1. zinc blende GaP (F-43m), diffusion of P-site Se via P vacancies, path: the lowest for long-range travel, charge -2: HSE06 (remark: a rival form or path lies close; not checked against measurements) lowest principal component of the activation elastic dipole tensor, transition state minus the orientation average of the ground state (positive if the crystal expands) -21.5 eV, middle principal value of the elastic dipole difference between the transition state and the orientational average of the ground state, positive for expansion 7.8 eV, largest principal value of the saddle-point elastic dipole tensor relative to the orientationally averaged ground-state dipole tensor (positive for lattice expansion) 8.9 eV
2. ScAl3 (Pm-3m), L1_2 structure, at 4 GPa hydrostatic pressure, uniaxial tension along [100], other stresses relaxed, stress and strain measured from the pressurized state: r2SCAN (remark: past the first instability in r2SCAN) H(ε = 30%) − H(ε = 0) in tension 487.6 meV/atom, H(ε = 32.5%) − H(ε = 0) in tension 542.3 meV/atom, H(ε = 35%) − H(ε = 0) in tension 596.1 meV/atom